DFT results

Zr2WAl2 (P4/mbm)
functional: vdW-DF3-opt1
density of states N(E) averaged over approximately E_F ± 0.2 eV: 0.643 states/eV per atom